We ran r2SCAN+rVV10 on orthorhombic dichromium pentoxide (space group Pmmn) and found that its formation energy is -1.88 eV/atom.
We ran r2SCAN on rhombohedral InLiCs$_2$F$_6$ (space group R$\bar{3}$m) and found that its mass per unit volume is 4.93 g/cm^3 and its cohesive energy is 4.07 eV/atom.